{"compound": "Li3NbO4 (lithium niobium oxide)", "space_group": "#121", "system": "lattice parameters set to Li3VO4 values", "method": "DFT (PBEsol)", "shear modulus (Hill average) [GPa]": 30.12, "Young's modulus (Hill average) [GPa]": 81.02, "elastic constant C11 [GPa]": 108.6, "elastic constant C12 [GPa]": 77.91, "elastic constant C13 [GPa]": 78.07}
{"compound": "Ge3Bi2Te6", "space_group": "#166", "system": "applied [1-100]–[0001] shear of +5.4%", "method": "rev-vdW-DF2", "hole mass (harmonic mean over directions) [m_e]": 0.111, "energy relative to the unstrained cell [meV/atom]": 4.909, "shear stress [GPa]": 0.393}